## wurtzite aluminum nitride (P6₃mc, No. 186), -2% axial strain in the [0001] direction
PBEsol results
calculated minimum direct energy gap: 4.059 eV
experiment: unstrained AlN (2H, P63mc): band gap 6.05 eV (direct)

## MgAu₂Sn intermetallic (P4/mmm, No. 123)
BEEF-vdW results
volume per atom: 21 Å³/atom

## MgBe₅S₂Te₄ (P3m1, No. 156), +1.5% axial strain in the [0001] direction
PBEsol results
volume per atom: 21 Å³/atom

## Cu₂GaAlSeS₃ (P1, No. 1)
r2SCAN results
crystallographic density D_x: 4.306 g/cm3
mean distance to the closest neighbouring atom: 2.294 angstrom
unit-cell parameter a: 5.374 angstrom
lattice constant b: 5.385 angstrom
cell length c: 6.524 angstrom
average of the 4 shortest interatomic distances from the Ga site: 2.326 angstrom

## Sr2Ag (I4/mmm), on the lattice of Ba2Ag
r2SCAN+D4 results
average v_F: 4.186 10⁵ m/s

## LaRu₂SiP (I4mm, No. 107)
revTPSS results
formation energy from the elements: -1.0 eV per atom

## RbLiMg3O4 (Cm)
HISS results
frequency of the lowest Γ-point optical mode (negative values denote imaginary frequencies): 102.6 cm^-1

## o-MAX TiMo₂AlC₂
SevenNet-0 (machine-learned potential) results
formation energy from the elements: -0.5 eV per atom

## ScCdNi₄ intermetallic (F4̄3m, No. 216), with the lattice vectors of ScMnNi₄
r2SCAN results
remark: without LO-TO splitting
highest phonon wavenumber at q = 0 (without LO–TO splitting): 372 cm^-1

## Hf2ZrGa3 (Cmmm), +0.75% biaxial strain in the (001) plane
r2SCAN+SOC results
volume per atom: 18 Å³/atom

## CaHOBr (P6₃mc, No. 186)
r2SCAN results
volume per atom: 17 Å³/atom

## open-framework silicon (Si24) (Cmcm, No. 63)
r2SCAN results
frequency of the lowest Γ-point optical mode (negative values denote imaginary frequencies): 58.89 cm^-1
average lattice thermal conductivity at room temperature: 65.65 W/(m K)
isotropic average of the lattice thermal conductivity tensor at room temperature in the absence of isotopic disorder: 68.43 W/(m K)
experiment: Si (diamond cubic, Fd-3m): thermal conductivity 150 W/(m K) (300 K)